Crystal & Space group & System & Theory & Shortest oxygen-nitrogen distance [Å] & Distance from O to the nearest ideal N lattice site (vacant) [Å] \\
\hline
MoN & Pnma & O migration by the interstitial mechanism, at rest O takes a site of N and pushes that atom out, at the highest saddle for diffusion in three dimensions, O next to 1 N, host N displaced off the lattice sites & r2SCAN & 1.35 & 0.71 \\